First-principles data

crystal, space group, theory, result, experiment
ordered AlP0.25As0.25Sb0.5, "I-42m, #121", MACE-MPA-0 (machine-learned potential), average volume per atom 26 Å3/atom, -
ordered Cd0.25Mg0.75S0.625Te0.375, "P3m1, #156", r²SCAN+rVV10, harmonic mean of the directional hole effective masses 0.378 mₑ, -
NpCl3, P63/m, DFT-PBEsol, enthalpy of formation -1.7 eV/atom, "formation enthalpy -2.34 eV/atom (hexagonal, 298 K)"
NaAlSiS4, "I-4, #82", SevenNet-l3i5 (machine-learned potential), average volume per atom 24 Å3/atom, -